First-principles data

Crystal & Symmetry & Case & Functional & Remark & Result \\
\hline
monoclinic HfO2 & P21/c & In on Hf's site next to interstitial H, net spin 1 μB at charge +1 and 0 μB at charge 0 & DD-r2SCAN & such values missed their lab check & ħω_eff, charge state q = +1, along the +1/0 configuration coordinate 28 meV; ΔE$_{rel}$ at q = 0, initial geometry q = +1 1.56 eV; Huang–Rhys factor S for relaxation in charge state 0 from the geometry of charge state +1 44; ħω_eff, charge state q = 0, along the +1/0 configuration coordinate 31 meV; 0 K emission peak width (FWHM) for capture of a CBM electron by the +1 charge state 0.61 eV \\
In$_{0.5}$Ga$_{0.5}$As(110) with an overlayer of Al$_2$O$_3$ & - & Al atom (bonded to 1 F at 1.74 Å and 4 O at 1.82 to 1.89 Å; bonded to the added F; 2.4 Å into the amorphous Al2O3 from the interface) at an As dangling bond (backed by two Ga and one In) with added F (charge 0; 0.3 Å into the amorphous Al2O3 from the interface) in a stack & PBEsol ΔSCF on HSE06 geometries & atoms' shifts narrowly missed their lab check; one small model of the interface; the alloy is an ordered stand-in; the passivant doesn't stay bonded at the defect; the defect has rebonded away from its first site; the frozen core made Al's shifts 12% off in test molecules & XPS binding-energy shift of Al 2p from the same atom's defect-free value -0.40 eV; Al 2p chemical shift due to initial-state effects, relative to the same atom in the defect-free system -0.76 eV; final-state relaxation contribution to the Al 2p BE shift vs. the same atom with no defect 0.36 eV \\
the second transition state in the aqueous cleavage of the Si-O bond of SiF-O at a corner of the prism Si6O9, on the edge between its two triangles, whose other corners bear H (a cluster model of SiO2) by HF2⁻ & - & 3 further explicit waters, etchant at 1 mol/L, associative path; at this point: Si-F forms and H transfer & ωB97M-V/SMD//B3LYP-D4 & - & bond order (Wiberg) of the Si–O linkage to the departing fragment 0.59; IAO-derived charge of the silicon center 1.92 e; leaving O atom charge (IAO) -1.01 e; Wiberg bond order (WBO) of the forming silicon–fluorine bond 0.20 \\
gaseous ZnEt(NH2) & - & name: amido(ethyl)zinc & G0W0@ωB97X-D3(BJ)//ωB97X-D3(BJ) & not checked against measurements & binding energy of the occupied level numbered 2 from the HOMO, degenerate sets counted once 9.9 eV; binding energy of the occupied level numbered 3 from the HOMO, degenerate sets counted once 12.4 eV; binding energy of the occupied level numbered 4 from the HOMO, degenerate sets counted once 12.6 eV; binding energy of the occupied level numbered 5 from the HOMO, degenerate sets counted once 12.7 eV; binding energy of the occupied level numbered 6 from the HOMO, degenerate sets counted once 14.4 eV; binding energy of the occupied level numbered 7 from the HOMO, degenerate sets counted once 14.9 eV \\
monoclinic HfO2(010) between TiN(001) electrodes & - & N atom (bonded to 5 Ti at 2.10 to 2.18 Å and 1 Hf at 2.17 Å; 3.0 Å from the defect's centre; in the electrode's outer plane) at an N vacancy (in the electrode's outer plane) in a stack & r2SCAN ΔSCF & atoms' shifts narrowly missed their lab check; one small model of the interface; the stack has a lower, rebuilt form & XPS binding-energy shift of N 1s from the same atom's defect-free value 0.20 eV \\
zinc blende GaAs & - & B dopant on a Ga site neighboring an As-on-Ga antisite defect, charge +1, spin 1/2, about Cs symmetry, nucleus: As with 4 As at 2.49 to 2.65 Å, part of the defect, 2.65 Å from the atom with the most spin & r2SCAN on HSE06 geometries & the isotropic part lacks core polarization; in a test radical the isotropic part was over 25% off the all-electron value & isotropic part of the ⁷⁵As hyperfine interaction 2362 MHz; ⁷⁵As anisotropic hyperfine constant b (A∥ = a + 2b) -19.1 MHz \\
NiSi & Pnma & randomly placed Ga atoms on Si sites, 3.1 per 100 lattice sites, or 6% of the Si sites & LDA on PBEsol geometries & - & electronic density of states at the Fermi energy, N(E$_F$) 0.26 states/(eV atom) \\
O interstitial near the interfaces of ZrO$_2$ on SiO$_2$ on Si(001) & - & 2.4 Å into the amorphous SiO2 from interface 3, the second interface of SiO2 with ZrO2, bonded to 2 Si at charge 0, bonded to 2 Si at charge -2 & r²SCAN & one site in one model; the defect moves or rebonds away from this site; not converged with the cell's size; the same calculation in HSE06 missed its lab check & effective correlation energy U_eff at charge state -1 -0.66 eV \\
aqueous conversion of [Sr(NH2OH)(OH)(H2O)6]⁺ (dodecahedral, singlet, ligand bound by 1 amine N, protonated at O on N) to [Sr(NH2O)(H2O)6]⁺ (capped octahedral, singlet, ligand bound by 1 O on N) & - & balanced by liquid water; ligand, in any protonation state: hydroxylamine & PBE0-D3(BJ)/SMD//B3LYP-D4 with no outer waters & not checked against measurements & ΔG⦵ at 25 °C 11.4 kJ mol⁻¹ \\
InAlP2 (P-4m2) with Mg on 6.25% of the In sites (6.8×10²⁰ cm⁻³) & - & ordered alloy, periodic array of neutral dopants, at the undoped r2SCAN lattice, no spin-orbit coupling & LAK on r2SCAN geometries & not checked against measurements & v$_{doped}$/v$_{undoped}$ (band velocity at the Fermi surface, supercell folding corrected) 0.95; Fermi-surface spectral weight of the unfolded band 95 %; Mg character of the band at the Fermi surface 0.6 %; percentage contribution of the replaced atom to the undoped band at the Fermi level 1.1 % \\
low-cristobalite SiO$_2$(101) surface with 4.9 F per 100 Å² & - & etch step (*O)3SiF + FNO(g) → (*O)2SiF2 + *ONO (FNO breaking the Si-O back bond), 1.63 nm² cell & HSE06-D3(BJ)//r2SCAN+rVV10 with a ωB97M-V cluster correction & r2SCAN+rVV10 missed its lab check on barriers; a lower path may exist & reverse activation energy 0.07 eV \\
TiN(111)/o-Hf$_{0.5}$Zr$_{0.5}$O$_2$/TiN(111) capacitor with 5.6 excess O atoms/nm² & - & Ti atom (bonded to 2 N at 2.11 Å, 3 O at 2.15 to 2.25 Å and 1 Ti at 2.89 Å; 2.0 Å from the defect's centre; in the electrode's outer plane that the polarization points towards) at an N vacancy (1.1 Å into the electrode from the electrode's outer plane that the polarization points towards) in a stack & r²SCAN & one small model of the interface; the oxide has a head-to-head domain wall & Bader atomic charge Q$_B$(Ti) in the electronic ground state 1.34 e \\
wurtzite ZnO(10$\bar{1}$0) surface, hydroxylated to 3.0 terminal OH nm⁻² and 3.0 bridging OH nm⁻², with 3.0 H$_2$O nm⁻² & - & reaction O-H* + InMe3 → O-InMe2* + CH4 (first ligand exchange), 1.34 nm² cell & r2SCAN+rVV10 & this method missed its lab check on barriers; other bonds change too & activation energy with respect to the adsorbed reactant 0.58 eV; max(E$_j$ − E$_i$) over all states i and later states j of the reaction path, including the desorbed state 0.58 eV \\
ordered Mg$_{0.5}$Zn$_{0.5}$Se & P$\bar{4}$m2 & Ti dopant on a Mg site, an ordered alloy & DD-RSH-CAM & this method missed its lab check & upper limit of the stable charge-state range 2 e; lowest value of q among the stable charge states 0.00 e \\
bare β-Si3N4(0001) & - & surface N atom (bonded to 2 Si, and to C of the adsorbate; 0.3 Å below the adsorbate-free surface's top heavy atom) beside intact adsorbed RuCp2, coverage 0.67 per nm² & r2SCAN ΔSCF on r2SCAN+rVV10 geometries & its lab check passed, but had no case like this; the surface is metastable, as it has a lower form; partly dissociated, with a bond stretched by over 18% & binding energy E$_b$ of the nitrogen 1s level with respect to the vacuum level of the surface without adsorbates (calibrated to one measured line) 402.89 eV; N 1s BE shift from the substrate signal 0.26 eV; N 1s XPS shift due to initial-state effects, measured from the substrate's own peak 0.20 eV; N 1s final-state shift vs. the substrate line 0.06 eV \\
rutile SnO$_2$ & - & Au dopant on a Sn site, charge 0, spin 1/2, about C2h symmetry, nucleus: Sn with 6 O at 2.01 to 2.07 Å, 3.22 Å from the atom with the most spin, mean of 2 alike & PBEsol on HSE06 geometries & - & Voronoi atomic spin population ρ 0.003 electrons \\
non-crystalline InGaZnO$_4$ & - & O atom (bonded to 2 In, 1 Ga and 1 Zn; 3.18 Å from the defect) at an O vacancy (charge +2; the missing O was bonded to 2 In and 2 Ga; nearest metals In at 2.2 Å, Ga at 2.3 Å, Ga at 2.4 Å, In at 2.7 Å and Ga at 3.3 Å) & r²SCAN & not checked against measurements; a learned potential made the glass; without the cell's charged background, about 0.2 eV higher per unit of positive charge; with the core hole its sign may differ & O 1s binding energy shift in the initial-state approximation, relative to the O mean in the pristine film 0.29 eV; initial-state oxygen 1s core-electron binding energy minus that of the same atom without the defect 0.22 eV \\
amorphous In-Ga oxide (In:Ga = 3:1) & - & O atom (bonded to 3 In at 2.10 to 2.17 Å), defect-free, quenched sample 7 & LAK on r2SCAN geometries & such values missed their lab check; a learned potential made the glass & ¹⁷O C_Q 4.46 MHz \\
fluorine-passivated Si(100)-2×1 surface with a single F on every dimer atom & - & C atom (in C8H24N4Zr; bonded to 3 H and N; one of 8 alike) of reacted Zr(NMe2)4 (split into C4H12F2N2Zr (with F2 from the slab, with no bond to the surface) and 2 × C2H6N (on Si)), coverage 0.85 per nm² & r2SCAN+rVV10 & other products may be lower & min. C-H bond distance 1.09 Å; maximum bond distance r$_{max}$(C–H) 1.10 Å; interatomic distance between bonded C and N atoms 1.44 Å; z coordinate relative to the highest non-hydrogen atom of the slab without adsorbate 1.8 Å \\
CH$_3$CHI adsorbed on I-precovered Rh(111) with 5.0 I atoms per nm² & - & 1.01 nm² cell & RPBE//rev-vdW-DF2 & the same calculation in rev-vdW-DF2 missed its lab check on clean surfaces & E$_{form}$ (ref. CH$_4$(g), HI(g), H$_2$(g)) 3.09 eV \\
non-crystalline In–Ga–Zn oxide with [In]:[Ga]:[Zn] = 2:3:1 & - & In atom (with a share of the trapped electrons; neighbours O at 2.16, 2.16, 2.26 and 2.54 Å; nearest metal Ga at 2.67 Å; 1.78 Å from the defect) at an O vacancy holding one H (charge -1; as H on metal; the missing O was bonded to 1 In and 2 Ga; nearest metals In at 1.8 Å, Ga at 1.8 Å, Ga at 2.4 Å, Zn at 2.8 Å and In at 2.9 Å) & LAK on r2SCAN geometries & such values missed their lab check, which had only other elements; a learned potential made the glass; metals trap two of the electrons, and in HSE06 such forms are almost never as stable as charge +1 & ¹¹⁵In NMR quadrupolar coupling parameter C_Q -403 MHz; quadrupolar asymmetry parameter η$_Q$ 0.35 \\
BAs (F-43m) with S on 1.56% of the As sites (5.7×10²⁰ cm⁻³) & - & periodic array of neutral dopants, at the undoped r2SCAN lattice, no spin-orbit coupling & TASK on r2SCAN geometries & not checked against measurements & Fermi energy measured from the bottom of the conduction band for rigid filling of the undoped host bands with as many electrons 0.205 eV; g(E$_F$) of the undoped host in the rigid-band model at equal electron concentration 4.4e+21 per eV per cm³ \\
Ti(0001) (clean surface) & - & ordered monolayer of the amine C4H11N (R-NH2 → RNH2*, R = butyl), 5.39 molecules per nm², 2 per cell & rev-vdW-DF2 & not checked against measurements; r2SCAN+rVV10's magnetism here may be an artefact & bare-substrate work function 4.59 eV \\
a-SiO$_2$ with one OH per six Si and one extra Ag atom & - & charge +1, mean over cells & r²SCAN & the glass is a bond-switching model & QTAIM charge of Ag at the transition state of migration 0.76 e; total spin moment at the transition state (TS) of the hop 0.0 μB; shortest interatomic distance to Ag at the migration transition state 2.24 Å; glass strain energy at the top of the migration barrier 0.54 eV \\
TiC & Fm$\bar{3}$m & vacancy-assisted Ir migration, on Ti's site, paired with a vacancy of Ti & r²SCAN & this method missed its lab check & activation energy of diffusion at a fixed vacancy concentration 5.81 eV \\
reaction Sc(acac)3* + H* → Sc(acac)2* + Hacac* on Sc/Si-terminated ScSi(010) (axes c < a < b) & - & Hacac: acetylacetone (enol), acac: acetylacetonate & harmonic transition-state theory on rev-vdW-DF2 & this method missed its lab check on barriers & log10 of the forward rate constant in s⁻¹ at 200 °C, per site at unit coverages -14.8; log10 of the forward rate constant in s⁻¹ at 300 °C, per site at unit coverages -9.9; log10 of the forward rate constant in s⁻¹ at 400 °C, per site at unit coverages -6.4; log₁₀(k_−1/s⁻¹), reverse step, per site with θ = 1 for each reacting adsorbate, T = 300 °C -8.8 \\
zircon-type ZrSiO$_4$ & - & O vacancy defect neighboring a N dopant on an O site, charge +2, spin 1/2, about Cs symmetry & HSE & - & total spin population on the N atoms 0.87 electrons; total spin population on the O atoms 0.13 electrons; total spin population on the Si atoms 0.01 electrons; total spin population on the Zr atoms -0.02 electrons \\
CF$_3$C(O)$_2$CC(CF$_3$)O(ads) → CC(CF$_3$)O(ads) + CF$_3$C(O)O(ads) on Ir(100) & - & - & rev-vdW-DF2 & not checked against measurements & energy of reaction with all species adsorbed separately -0.62 eV \\
beta-Ga$_2$O$_3$ & C2/m & C dopant on an O site neighboring a Be dopant on a Ga site, charge +1, on the O site with 3 Ga at 1.84 to 1.94 Å and the Ga site with 4 O at 1.84 to 1.87 Å, atom: O with 1 C at 1.28 Å and 1 Ga at 1.97 Å, 1.3 Å from the defect & HSE06 ΔSCF on r2SCAN geometries & such values missed their lab check & oxygen 1s core-electron binding energy minus its value at the same site in the defect-free lattice 2.23 eV; O 1s core-level shift with respect to the site-averaged pristine bulk value 2.00 eV \\
monoclinic ZrO2 & P21/c & Cl on O's site next to Mg on Zr's site, in its lowest form at each charge & DD-r2SCAN & not checked against measurements & relaxation volume in charge state -2 with the Fermi level at the valence band maximum 10.9 Å^3; relaxation volume of the defect with charge -2, electron chemical potential at the CBM 10.3 Å^3 \\
gas-phase dissociation Nb(NMe2)2 → Nb(NMe2) + NMe2 & - & - & CCSD(T)//ωB97X-D3(BJ) & not checked against measurements & BDE(0 K) 3.75 eV \\
protonolysis channel of the gas-phase RhCl(CO)$_2$ + CH$_3$C(O)OH reaction leading to Rh(CH$_3$C(O)O)(CO)$_2$ + HCl & - & - & ωB97X-D3(BJ) & - & length of the reacting Rh–Cl bond in the first reactant 2.24 Å; Mayer bond order in reactant 1 of the Rh–Cl bond involved in the reaction 0.84; Hirshfeld partial charge on the Rh atom of the first reactant 0.27 e; length of the hydrogen–oxygen bond that reacts in the second reactant 0.97 Å; H–O Mayer bond order in the second reactant (reacting bond) 0.95 \\